First-principles data

We ran r²SCAN-D4//ωB97X-D3(BJ) on PtF6 + AlH(CH3)2 → PtHF5 + Al(CH3)2F (gas-phase ligand exchange) (remark: not checked against measurements; a species has a lower, rearranged form; strong spin-orbit coupling is left out) and found that its reaction enthalpy ΔHr (298 K) is -271.4 kJ mol⁻¹. When the second intermediate in the aqueous cleavage of the Ge-H bond of GeH3-H by OH⁻ (3 further explicit waters, etchant at 1 mol/L, associative path; at this point: with the bond broken and a new group on the center) is calculated with ωB97M-V/SMD//B3LYP-D4, the q_IAO(central Ge) is 0.81 e, the charge of the departing H atom in the intrinsic atomic orbital basis is -0.55 e and the Wiberg bond index (WBI) for the new Ge-O bond is 0.76. We ran DFT (PBEsol) on a 5-atom Cu cluster on Ru(0001), with a full layer of H in fcc hollows (lowest form found, unreacted with the surface) (remark: the same calculation in r2SCAN+rVV10 missed its lab check; rests on an intact structure that is metastable against reacting with the surface) and found that its reaction energy for cluster(N) → cluster(N−1) + isolated adatom, all adsorbed is 0.68 eV and its fragmentation energy into adsorbed clusters of 3 and 2 atoms is 0.65 eV. We ran optB88-vdW//rev-vdW-DF2 on CN-covered Al-terminated Al3Ti(110) (A = 1.4 nm²) (remark: not checked against measurements; the surface itself rearranges; may be far too high, as forms that rebuild the surface were set aside) and found that its integral formation energy per adsorbate at 7.1 nm⁻² coverage, vs. CH4(g), NH3(g) and H2(g) is 1.81 eV and its integral formation energy per adsorbate at 8.6 nm⁻² coverage, vs. CH4(g), NH3(g) and H2(g) is 1.92 eV. We ran ωB97M-V/SMD//B3LYP-D4 with 12 explicit outer waters and a learned potential's vibrations on the aqueous conversion of [TiOCl(H2O)4]⁺ (octahedral, singlet) to [TiCl(OH)2(H2O)3]⁺ (octahedral, singlet) (balanced by liquid water) (remark: not checked against measurements; unsure by about 10 kJ/mol) and found that its ΔG°(25 °C) is 10.0 kJ mol⁻¹. We ran r²SCAN+rVV10 on lithium and zirconium co-doped zinc blende GaN, 2.08 at.% Li and 4.17 at.% Zr on the cation sublattice (fully relaxed Ga45Zr2LiN48 supercell, one special quasi-random structure) and found that its mean net Bader charge of Ga is 1.65 e, its mean net Bader charge of Li is 0.87 e, its mean net Bader charge of Zr is 2.28 e and its mean net Bader charge of N is -1.66 e. When B on Ga's site next to interstitial H in wurtzite GaN (P63mc) (charge +1, Cs symmetry, local vibrational mode: the 10th highest of 13, mostly of atoms other than the defect's H and B, in a phonon gap) is calculated with r2SCAN meta-GGA (remark: its lab check passed, but had no case like this), the harmonic ¹⁴N → ¹⁵N isotope shift for an N atom 1.52 Å from the defect B atom is -7.5 cm^-1. We ran HSE06 on r²SCAN+rVV10 geometries on layered hexagonal (held flat) AlN (clamped to the wurtzite phase's (0001) plane at -2% biaxial strain) (remark: this method missed its lab check) and found that its computed E_gap is 5.12 eV. We ran B3LYP-D4/C-PCM on the second transition state in the aqueous cleavage of the Si-C bond of Si(OH)3-CH2SiH3 (a cluster model of SiC or SiCO) by HF (4 further explicit waters, etchant at 1 mol/L, dissociative path; at this point: Si-F forms and 2 H transfers) and found that its distance between the central Si and the leaving C is 3.815 angstrom, its imaginary frequency magnitude is 90 cm^-1, its Si···F distance for the bond being formed is 2.784 angstrom and its forming bond–leaving group bond angle is 137 deg. We ran DFT (PBEsol) on MoSi2 (I4/mmm) (C11b structure, under a constant hydrostatic tension of 2 GPa) and found that its length of lattice vector a is 3.203 angstrom and its lattice parameter c is 7.844 angstrom. When MoSi2 (C11b, I4/mmm) at ambient pressure is measured, a = 3.19, c = 7.83 Å. When the gas-phase dissociative ionization e⁻ + Mo(iPrCp)H → MoH⁺ + iPrCp + 2 e⁻ is calculated with B2GP-PLYP-D3(BJ)//ωB97X-D3(BJ) (remark: not checked against measurements; a ground state's spin is unsure), the thermochemical reaction threshold ΔE(0 K) is 10.93 eV. When H* + SiCH3* → Si* + CH4* on Mo(110) is calculated with RPBE//rev-vdW-DF2 (remark: only an estimate, as no saddle converged), the activation energy Ea (reference: reactants adsorbed separately) is 1.88 eV. We ran r²SCAN ΔSCF on an O atom (of a hydroxyl; neighbours Ga at 1.85 Å (which has 4 O), Ga at 2.10 Å (5 O); H at 0.978 Å; 0.98 Å from the defect) at interstitial H (charge -1; as a hydroxyl; nearest metals Ga at 2.4 Å, Ga at 2.6 Å, Ga at 2.7 Å, Ga at 2.8 Å and Ga at 2.9 Å) in non-crystalline Ga2O3 (remark: a learned potential made the glass; metals trap two of the electrons, and in HSE06 such forms are almost never as stable as charge +1; includes a lasting rearrangement of the glass; without the cell's charged background, about 0.2 eV higher per unit of positive charge) and found that its core-electron binding energy shift ΔCEBE of O 1s from the O mean in the defect-free film is 0.59 eV. We ran PBE0-D3(BJ)/SMD//B3LYP-D4 with 12 explicit outer waters on the aqueous half-reaction [Cu(OH)2(H2O)3] + e⁻ ⇌ [Cu(OH)2]⁻ + 3 H2O (remark: the method's mean absolute error on like measurements is 0.19 V) and found that its standard reduction potential E° versus the standard hydrogen electrode is 0.09 V. We ran r²SCAN+rVV10//rev-vdW-DF2 on the reaction Rh(CH3CH(CH2)CH3)Cl2* → Rh(CH3C(CH2)CH3)Cl2* + H* on Al/Rh-terminated RhAl(110) (remark: the same calculation in rev-vdW-DF2 missed its lab check; the saddle is mainly another motion than the bond's breaking; further bonds break past the saddle) and found that its activation energy from the adsorbed reactant is 0.25 eV. We ran DD-PBE0 on incorporated water (one molecule, as H2O or two hydroxyls) in amorphous In-Ga-Zn-O with [In]:[Ga]:[Zn] = 1:2:1 (at a site beside a void where it rests at charge 0 as two hydroxyls, with O bonded to In at 2.12 Å, In at 2.13 Å, and O bonded to Ga at 1.92 Å, Ga at 1.99 Å) (remark: a learned potential made the glass; not checked against measurements, and a related check on crystals missed; one site in one model; includes a lasting rearrangement of the glass) and found that its total energy of the two-hydroxyl configuration minus that of the molecular configuration is -0.59 eV. When the gas-phase dissociative ionization e⁻ + SnH2(iPr) → SnH(iPr) + H⁺ + 2 e⁻ is calculated with ωB97M-V//ωB97X-D3(BJ) (remark: not checked against measurements), the thermochemical reaction threshold ΔE(0 K) is 15.49 eV. When tetragonal (P42/nmc) Hf0.5Zr0.5O2 with Ho on 6.25% of the cation sites and compensating vacancies on 1.56% of the O sites (stress-free, one quasi-random Hf15Zr15Ho2O63 cell) is calculated with r²SCAN+rVV10, the V/N_cation is 33.39 Å^3. We ran DFT (PBEsol) on the Ta-terminated rock-salt TaN(111) / C54 TiSi2(001) junction (named from the bottom of the stack upward, surface meshes matched 7:3, strained up to 0.3% to fit, 18° angle between close-packed rows of adjacent crystals, a and c taken as the shortest and longest axes) (remark: the same calculation in r2SCAN missed its lab check; an idealized interface) and found that its work of adhesion of TiSi2 on TaN is 4.57 J/m2. We ran r2SCAN meta-GGA on a Zn atom (bonded to 4 O; 3.79 Å from the defect) at an O vacancy (charge 0; the missing O was bonded to 1 Ga and 2 Zn; nearest metals Ga at 1.6 Å, Zn at 1.6 Å, Zn at 1.7 Å, Zn at 3.2 Å and Ga at 3.3 Å) in amorphous gallium zinc oxide with an atomic Ga:Zn ratio of 1:5 (remark: such values missed their lab check; a learned potential made the glass) and found that its ⁶⁷Zn quadrupole coupling constant (C_Q) is -6.1 MHz and its EFG asymmetry parameter η is 0.63. We ran HSE06 ΔSCF on r²SCAN geometries on an In atom (neighbours O at 2.12, 2.15, 2.16 and 2.26 Å; H at 1.77 Å; nearest metal Ga at 2.99 Å; 1.77 Å from the defect) at interstitial H (charge -1; as H on metal; nearest metals In at 1.8 Å, Ga at 1.9 Å, Ga at 3.2 Å, In at 3.3 Å and Ga at 3.7 Å) in amorphous indium gallium oxide with an atomic In:Ga ratio of 1:2 (remark: not checked against measurements; a learned potential made the glass; usually not the lowest form at this charge; without the cell's charged background, about 0.2 eV higher per unit of positive charge) and found that its core-electron binding energy shift ΔCEBE of In 3d from the In mean in the defect-free film is -0.41 eV. We ran DFT-LDA on B-substituted wurtzite AlN (8.33% cation-site substitution) (fully relaxed Al44B4N48 supercell, one special quasi-random structure) and found that its longitudinal bulk acoustic wave velocity along the c axis, open circuit is 11.09 km/s. When Ru6 cluster on freestanding monolayer MoS2 with one in 16 top S atoms missing (lowest-energy structure found, unreacted with the surface) is calculated with HSE06+D3(BJ)//r²SCAN+rVV10 (remark: the same calculation in r2SCAN+rVV10 missed its lab check; each separated part has a vacancy of its own), the −E_form per atom of the adsorbed cluster, relative to isolated adatoms (positive = stable) is -0.87 eV. We ran r²SCAN+rVV10 on O2 adsorbed on W(110), with half a layer of O in threefold hollows (2×1) (coverage 0.88 per nm², intact) (remark: a lower site may have been missed; at best metastable, as a reacted form is lower in r2SCAN+rVV10) and found that its adsorption-induced deformation energy of the surface is 0.31 eV, its deformation energy of the adsorbate is 1.75 eV, its ΔE_int of the deformed adsorbate and slab is -5.22 eV, its nonlocal dispersion contribution to the adsorption energy is -0.23 eV, its change in vibrational zero-point energy (ZPE) due to adsorption is 0.05 eV and its maximum harmonic frequency of the adsorbate is 616 cm^-1.